RPBE on rescaled r2SCAN geometries gives Cl at a vacancy trap on the Ta sublattice of tantalum hemicarbide (space group P-3m1, No. 164) (Cl with 3 Ta and 3 C neighbors) (remark: not checked against measurements; the lowest interstitial has a host atom off its site, which may take a high barrier to reach; in the undisturbed crystal it would dissolve less, bind to vacancies more strongly and perhaps move faster) a vacancy trapping energy of interstitial chlorine neglecting zero-point energy (positive when trapping is favorable) of 5.73 eV and a vacancy trap binding energy for the chlorine interstitial (attraction positive, r2SCAN ZPVE included) of 5.74 eV.
RPBE on rescaled r2SCAN geometries predicts that Cl trapped at a vacancy of Ir in IrO2 (space group P42/mnm) (Cl next to 4 O) (remark: not checked against measurements) has a vacancy trapping energy of interstitial chlorine neglecting zero-point energy (positive when trapping is favorable) of 3.30 eV and a vacancy trap binding energy for the chlorine interstitial (attraction positive, r2SCAN ZPVE included) of 3.31 eV.
r2SCAN meta-GGA predicts that Cl trapped at a vacancy in V (space group Im-3m) (Cl next to 10 V) (remark: not checked against measurements; run without spin, though r2SCAN would give the crystal moments) has a vacancy trapping energy of interstitial chlorine neglecting zero-point energy (positive when trapping is favorable) of 2.38 eV and a vacancy trapping energy of interstitial chlorine with zero-point correction (positive when trapping is favorable) of 2.42 eV.
PBEsol on rescaled r2SCAN geometries gives Cl at a vacancy trap on the N sublattice of tantalum nitride (space group P-6m2, No. 187) (Cl with 6 Ta and 8 N neighbors) (remark: not checked against measurements; the small cell strains the interstitial, raising its energy) a vacancy trapping energy of interstitial chlorine neglecting zero-point energy (positive when trapping is favorable) of 8.55 eV and a vacancy trap binding energy for the chlorine interstitial (attraction positive, r2SCAN ZPVE included) of 8.55 eV.
RPBE on rescaled r2SCAN geometries gives Cl trapped at a vacancy of Ti in TiAl (space group P4/mmm) (Cl next to 4 Ti and 4 Al, one Al atom moved from its own site to a site of Ti) (remark: not checked against measurements; run without spin, though r2SCAN would give the crystal moments) a vacancy trapping energy of interstitial chlorine neglecting zero-point energy (positive when trapping is favorable) of 2.43 eV and a vacancy trap binding energy for the chlorine interstitial (attraction positive, r2SCAN ZPVE included) of 2.46 eV.
PBEsol on rescaled r2SCAN geometries gives Cl at a vacancy trap on the Si sublattice of dinickel silicide (space group Pnma, No. 62) (Cl at a site neighboring 9 Ni) (remark: not checked against measurements; the small cell strains the interstitial, raising its energy) a vacancy trapping energy of interstitial chlorine neglecting zero-point energy (positive when trapping is favorable) of 4.38 eV and a vacancy trap binding energy for the chlorine interstitial (attraction positive, r2SCAN ZPVE included) of 4.40 eV.